Crystal & Space group & Case & Functional & Remark & Workfunction [eV] & experiment \\
\hline
(110) CuRh$_8$ surface & I4/mmm, tetragonal & 16.9 Å thick layer & r2SCAN & - & 5.13 & - \\
(100) In$_2$Rh$_2$Sn surface & P4/mbm, tetragonal & 7.1 Å thick layer & r2SCAN & - & 4.53 & - \\
(100) CaFeNiSi$_2$ surface & I$\bar{4}$m2, tetragonal & 5.8 Å thick layer & WC & doubtful & 3.66 & - \\
(110) IrLa$_3$Pt surface & C2/m, monoclinic & 8.2 Å thick layer & PBEsol & - & 2.91 & - \\
(110) ordered W$_{0.6}$Mo$_{0.4}$Ge$_{0.4}$Si$_{1.6}$ surface & C2/m, monoclinic & 7.8 Å thick layer & HSE06 & - & 4.49 & - \\
Cu8In & I4/mmm & (110) surface, 11.0 Å film & HISS & - & 4.21 & - \\
(110) rocksalt indium arsenide surface & Fm$\bar{3}$m, cubic & 12.0 Å thick layer & rMGGAC & doubtful: the run may have ended in a false, metastable or unconverged electronic or spin state & 4.78 & InAs (F-43m): work function = 4.9 eV (single crystal, (110) face, cleaved facet) \\
LaZn4 & Cmcm & (110) surface, 5.3 Å film & HISS & - & 3.53 & - \\
(11$\bar{2}$0) SbSc$_2$Te surface & R$\bar{3}$m, rhombohedral & 6.2 Å thick layer & r2SCAN & - & 3.72 & - \\
(100) MnNi$_2$Zn surface & I4/mmm, tetragonal & 3.7 Å thick layer & HSE12s & doubtful & 3.97 & - \\
ScHfRuCo & F-43m & (110) surface, 8.9 Å film & HSE06 & - & 4.17 & - \\
(110) Ru$_2$Ti$_3$ surface & P4/mmm, tetragonal & 8.6 Å thick layer & r²SCAN+D3(BJ)-ATM & - & 4.40 & - \\
Co$_2$NiW & - & (100) slab, t$_{film}$ ≈ 9 Å, surface ∥ parent {110}_tet, Pt replacing the outermost Co & optB86b-vdW & - & 5.48 & - \\
SrCuMnSe3 & P21/m & (010) surface, 5.9 Å film & BEEF-vdW & - & 4.14 & - \\
(100) IrNiSb$_2$Sr surface & P4/nmm, tetragonal & 13.6 Å thick layer & BLYP & - & 3.64 & - \\
(100) AgAuHf surface & P4/nmm, tetragonal & 6.9 Å thick layer & PBEsol & - & 3.82 & - \\
(001) Au$_2$Nb surface & Cmcm, orthorhombic & 12.0 Å thick layer & SOGGA & - & 4.88 & - \\
(010) CGe$_4$Si$_5$ surface & Cm, monoclinic & 7.5 Å thick layer & PBEsol & - & 4.47 & - \\
(11$\bar{2}$0) CN$_2$Nb$_2$W surface & P$\bar{6}$m2, hexagonal & 4.4 Å thick layer & r²SCAN+SOC & - & 4.15 & - \\
Hf2Zr2NbN5 & Imm2 & (010) surface, 6.8 Å film & PBEsol & - & 2.38 & - \\
(001) CoLaSr surface & Cmcm, orthorhombic & 3.9 Å thick layer & r2SCAN & - & 2.33 & - \\
(010) CuGa$_3$In surface & P2$_1$/m, monoclinic & 3.9 Å thick layer & BEEF-vdW & - & 4.39 & - \\
(11$\bar{2}$0) NiRhSb$_2$Ti$_2$ surface & R3m, rhombohedral & 10.5 Å thick layer & PBEsol & - & 4.36 & - \\
(10$\bar{1}$0) InLaPdPt surface & P6$_3$mc, hexagonal & 12.0 Å thick layer & optB86b-vdW & - & 3.61 & - \\
(10$\bar{1}$0) AsFrSn surface & P6$_3$mc, hexagonal & 11.0 Å thick layer & HISS+SOC & doubtful & 2.68 & - \\
Ti4C3Bi & R-3m & (11-20) surface, 6.3 Å film & PBEsol & - & 3.72 & - \\
(11$\bar{2}$0) As$_2$La$_2$Rh surface & P6$_3$/mmc, hexagonal & 4.2 Å thick layer & PBEsol & - & 3.65 & - \\
(010) BiMnSe$_3$ surface & P2$_1$/m, monoclinic & 5.5 Å thick layer & HSE06 & - & 5.34 & - \\
(100) Co$_2$Si$_2$W surface & I4/mmm, tetragonal & 7.0 Å thick layer & LDA & - & 5.21 & - \\
RhPd & P-3m1 & (10-11) surface, 9.1 Å film & LDA & - & 5.08 & - \\
MnGeS4 & C2/m & sheet, 1 layer & rVV10 & - & 6.32 & - \\
(110) AgSc$_2$Zr$_2$ surface & I4/mmm, tetragonal & 6.7 Å thick layer & LDA & - & 3.61 & - \\